First-principles data

a-SiO2 (4.1 OH/nm²), band of the antisymmetric deformation of CH3 bonded to O (6 modes per cell) at the reacting site before the step O-H* + O-Hf(OMe)3* → (O)2Hf(OMe)2* + MeOH (earlier: Hf(OMe)4 monomer binds at O-H and loses OMe as MeOH), 1.5 nm² per periodic cell / DFT-PBEsol (remark: not checked against measurements; one small patch, and a learned potential made the glass) / infrared intensity (per cell, field normal to the surface) 4.6 km/mol